Calculated properties

Formula & Case & Functional & Remark & Result \\
\hline
a-InGaZnO (In:Ga:Zn = 2:1:2) & O atom (bonded to 2 In and 1 Zn; to 2 In and 2 Zn without the defect; 1.57 Å from the defect) at interstitial H (charge -1; as a hydroxyl; nearest metals Zn at 2.6 Å, In at 2.6 Å, In at 2.9 Å, In at 2.9 Å and In at 3.0 Å) & HSE06 on r2SCAN geometries & such values missed their lab check; a learned potential made the glass; it may ionize in a larger cell; metals trap two of the electrons, and in HSE06 such forms are almost never as stable as charge +1 & quadrupole coupling C_Q of ¹⁷O 2.74 MHz \\
amorphous Ga$_{2}$O$_{3}$ (a-Ga$_{2}$O$_{3}$) & O atom (bonded to 4 Ga; to 3 Ga without the defect; 3.33 Å from the defect) at interstitial H (charge -1; as a hydroxyl; nearest metals Ga at 2.4 Å, Ga at 2.4 Å, Ga at 2.6 Å, Ga at 2.6 Å and Ga at 2.6 Å) & LAK on r2SCAN geometries & such values missed their lab check; a learned potential made the glass; metals trap two of the electrons; includes a lasting rearrangement of the glass; the sign means little, as η is near 1 & quadrupole coupling C_Q of ¹⁷O -1.98 MHz \\
amorphous In-Ga-Zn oxide (In:Ga:Zn = 3:1:1) & O atom (bonded to 2 In, 1 Ga and 1 Zn at 1.98 to 2.23 Å), defect-free, quenched sample 7 & r2SCAN with semicore states & such values missed their lab check; a learned potential made the glass & quadrupole coupling C_Q of ¹⁷O -3.51 MHz \\
amorphous In-Ga-Zn oxide (In:Ga:Zn = 1:4:1) & O atom (bonded to 1 In and 2 Ga; 3.57 Å from the defect) at an O vacancy (charge 0; the missing O was bonded to 1 In and 2 Ga; nearest metals Ga at 1.3 Å, In at 1.9 Å, Ga at 2.0 Å, Zn at 3.3 Å and Ga at 3.4 Å) & HSE06 on r2SCAN geometries & such values missed their lab check; a learned potential made the glass & quadrupole coupling C_Q of ¹⁷O 5.40 MHz \\
a-InGaZnO (In:Ga:Zn = 1:2:1) & O atom (bonded to 1 In, 2 Ga and 1 Zn; 3.29 Å from the defect) at an O vacancy (charge +2; the missing O was bonded to 2 In, 1 Ga and 1 Zn; nearest metals In at 2.3 Å, In at 2.5 Å, Ga at 2.5 Å, Zn at 2.5 Å and In at 3.3 Å) & HSE06 on r2SCAN geometries & such values missed their lab check; a learned potential made the glass & quadrupole coupling C_Q of ¹⁷O -2.81 MHz \\
amorphous In-Zn oxide (In:Zn = 2:1) & O atom (bonded to 4 In; 3.04 Å from the defect) at an O vacancy (charge +2; the missing O was bonded to 3 In; nearest metals In at 2.0 Å, In at 2.0 Å, In at 2.2 Å, In at 3.4 Å and In at 3.4 Å) & HSE06 on r2SCAN geometries & such values missed their lab check; a learned potential made the glass & quadrupole coupling C_Q of ¹⁷O -2.66 MHz \\
amorphous In-Ga oxide (In:Ga = 1:5) & O atom (bonded to 3 Ga at 1.86 to 2.24 Å), defect-free, quenched sample 8 & LAK on r2SCAN geometries & such values missed their lab check; a learned potential made the glass & quadrupole coupling C_Q of ¹⁷O 5.60 MHz \\
amorphous In-Ga-Zn oxide (In:Ga:Zn = 3:2:1) & O atom (bonded to 2 In, 1 Ga and 1 Zn; to 1 In, 1 Ga and 2 Zn without the defect; 3.52 Å from the defect) at interstitial H (charge -1; as a hydroxyl; nearest metals Ga at 2.4 Å, In at 2.8 Å, Zn at 2.9 Å, Zn at 3.0 Å and Ga at 3.6 Å) & r2SCAN & such values missed their lab check; a learned potential made the glass; it may ionize in a larger cell; metals trap two of the electrons, and in HSE06 such forms are almost never as stable as charge +1; includes a lasting rearrangement of the glass & quadrupole coupling C_Q of ¹⁷O 1.03 MHz; field-gradient asymmetry η 0.89 \\
reduced-density amorphous InGaZnO$_{4}$ (ρ = 5.24 g cm⁻³) & O atom (bonded to 2 Ga and 1 Zn; 3.24 Å from the defect) at an O vacancy (charge +2; the missing O was bonded to 1 In, 1 Ga and 1 Zn; nearest metals Ga at 2.4 Å, In at 2.5 Å, Zn at 2.6 Å, Ga at 2.8 Å and Zn at 3.3 Å) & LAK on r2SCAN geometries & such values missed their lab check; a learned potential made the glass & quadrupole coupling C_Q of ¹⁷O 5.13 MHz \\
amorphous oxide of In and Zn in the atomic ratio 5:1 & O atom (bonded to 4 In; 2.95 Å from the defect) at an O vacancy holding one H (charge +1; as H on metal; the missing O was bonded to 3 In and 1 Zn; nearest metals In at 2.1 Å, In at 2.2 Å, In at 2.6 Å, Zn at 3.3 Å and In at 3.4 Å) & HSE06 on r2SCAN geometries & such values missed their lab check; a learned potential made the glass; the sign means little, as η is near 1 & quadrupole coupling C_Q of ¹⁷O 1.24 MHz \\
a-InGaZnO (In:Ga:Zn = 10:1:1) & O atom (of a hydroxyl; neighbours Ga at 1.86 Å (which has 5 O), In at 2.24 Å (6 O); H at 0.996 Å; 1.0 Å from the defect) at interstitial H (charge +1; as a hydroxyl; nearest metals Ga at 2.4 Å, In at 2.6 Å, In at 2.8 Å, In at 2.9 Å and Zn at 3.2 Å) & LAK on r2SCAN geometries & such values missed their lab check; a learned potential made the glass; includes a lasting rearrangement of the glass & quadrupole coupling C_Q of ¹⁷O -5.03 MHz; field-gradient asymmetry η 0.84 \\
a-InGaZnO (In:Ga:Zn = 1:3:6) & O atom (bonded to 1 In and 3 Zn at 1.94 to 2.36 Å), melt-quench model no. 8, without defects & LAK on r2SCAN geometries & such values missed their lab check; a learned potential made the glass & quadrupole coupling C_Q of ¹⁷O -2.56 MHz \\
amorphous Ga-Zn oxide (Ga:Zn = 1:1) & O atom (bonded to 1 Ga and 2 Zn; 2.90 Å from the defect) at an O vacancy holding one H (charge -1; as H on metal; the missing O was bonded to 2 Ga and 1 Zn; nearest metals Zn at 1.7 Å, Ga at 1.7 Å, Ga at 2.1 Å, Zn at 3.4 Å and Ga at 3.5 Å) & LAK on r2SCAN geometries & such values missed their lab check; a learned potential made the glass; metals trap two of the electrons & quadrupole coupling C_Q of ¹⁷O 4.64 MHz \\
amorphous oxide of Ga and Zn in the atomic ratio 1:5 & O atom (bonded to 1 Ga and 3 Zn at 1.84 to 2.32 Å), melt-quench model no. 3, without defects & r2SCAN with semicore states & such values missed their lab check; a learned potential made the glass & quadrupole coupling C_Q of ¹⁷O 4.27 MHz \\
a-InGaZnO (In:Ga:Zn = 1:3:2) & O atom (bonded to 2 Ga and 1 Zn; 3.95 Å from the defect) at interstitial H (charge +1; as a hydroxyl; nearest metals Zn at 2.3 Å, In at 2.6 Å, Ga at 2.8 Å, Zn at 2.9 Å and Ga at 2.9 Å) & LAK on r2SCAN geometries & such values missed their lab check; a learned potential made the glass; includes a lasting rearrangement of the glass & quadrupole coupling C_Q of ¹⁷O -2.81 MHz \\
amorphous oxide of In and Zn in the atomic ratio 1:3 & O atom (bonded to 2 In and 2 Zn at 1.98 to 2.12 Å), melt-quench model no. 5, without defects & r2SCAN with semicore states & such values missed their lab check; a learned potential made the glass & quadrupole coupling C_Q of ¹⁷O -2.15 MHz \\
amorphous Ga-Zn oxide (Ga:Zn = 5:1) & O atom (bonded to 2 Ga and 1 Zn; 2.42 Å from the defect) (the higher in coupling of 2 such) at interstitial H (charge -1; as a hydroxyl; nearest metals Ga at 2.5 Å, Zn at 2.6 Å, Ga at 2.7 Å, Zn at 2.8 Å and Ga at 3.0 Å) & LAK on r2SCAN geometries & such values missed their lab check; a learned potential made the glass; metals trap two of the electrons & quadrupole coupling C_Q of ¹⁷O 4.53 MHz \\
amorphous oxide of In and Ga in the atomic ratio 1:1 & O atom (of a hydroxyl; neighbours Ga at 1.92 Å (which has 4 O), In at 2.14 Å (5 O); H at 1.007 Å; 1.01 Å from the defect) at interstitial H (charge -1; as a hydroxyl; nearest metals Ga at 2.3 Å, Ga at 2.5 Å, In at 2.5 Å, In at 3.2 Å and In at 3.2 Å) & HSE06 on r2SCAN geometries & such values missed their lab check; a learned potential made the glass; metals trap two of the electrons, and in HSE06 such forms are almost never as stable as charge +1; includes a lasting rearrangement of the glass & quadrupole coupling C_Q of ¹⁷O 5.58 MHz; field-gradient asymmetry η 0.69 \\
amorphous oxide of In and Zn in the atomic ratio 1:2 & O atom (bonded to 1 In and 3 Zn; 3.22 Å from the defect) at interstitial H (charge -1; as H on metal; nearest metals Zn at 1.6 Å, Zn at 1.7 Å, In at 2.8 Å, Zn at 2.8 Å and Zn at 3.3 Å) & LAK on r2SCAN geometries & such values missed their lab check; a learned potential made the glass; usually not the lowest form at this charge & quadrupole coupling C_Q of ¹⁷O 2.66 MHz \\
amorphous In-Ga oxide (In:Ga = 3:1) & O atom (bonded to 3 In and 1 Ga at 1.87 to 2.17 Å), defect-free, quenched sample 5 & LAK on r2SCAN geometries & such values missed their lab check; a learned potential made the glass & quadrupole coupling C_Q of ¹⁷O 1.91 MHz \\
amorphous oxide of In and Ga in the atomic ratio 1:2 & O atom (bonded to 2 In and 2 Ga at 1.93 to 2.24 Å), melt-quench model no. 5, without defects & r2SCAN with semicore states & such values missed their lab check; a learned potential made the glass & quadrupole coupling C_Q of ¹⁷O 1.35 MHz \\
amorphous oxide of In and Zn in the atomic ratio 1:1 & O atom (bonded to 2 In and 1 Zn; 3.37 Å from the defect) at an O vacancy with one H 4.6 Å away (charge -1; as H on metal; the missing O was bonded to 3 In and 1 Zn; the metals nearest to the vacant site are In at 1.7 Å, In at 2.3 Å, In at 2.5 Å, In at 2.5 Å and Zn at 3.5 Å) & r2SCAN & such values missed their lab check; a learned potential made the glass; it may ionize in a larger cell; metals trap two of the electrons, and in HSE06 such forms are almost never as stable as charge +1 & quadrupole coupling C_Q of ¹⁷O 3.94 MHz; field-gradient asymmetry η 0.48 \\
a-InGaZnO (In:Ga:Zn = 1:1:2) & O atom (bonded to 1 In and 3 Zn; 2.62 Å from the defect) at an O vacancy with one H 2.1 Å away (charge -1; as H on metal; the missing O was bonded to 2 Ga and 1 Zn; the metals nearest to the vacant site are Ga at 1.4 Å, Ga at 1.4 Å, Zn at 2.1 Å, In at 3.1 Å and Zn at 3.1 Å) & LAK on r2SCAN geometries & such values missed their lab check; a learned potential made the glass; metals trap two of the electrons, and in HSE06 such forms are almost never as stable as charge +1 & quadrupole coupling C_Q of ¹⁷O 1.92 MHz \\
amorphous oxide of Ga and Zn in the atomic ratio 2:1 & O atom (bonded to 2 Ga and 1 Zn; 2.79 Å from the defect) at interstitial H (charge -1; as H on metal; nearest metals Ga at 1.7 Å, Ga at 1.8 Å, Zn at 2.7 Å, Zn at 3.0 Å and Ga at 3.1 Å) & r2SCAN & such values missed their lab check; a learned potential made the glass; usually not the lowest form at this charge & quadrupole coupling C_Q of ¹⁷O 5.87 MHz; field-gradient asymmetry η 0.25 \\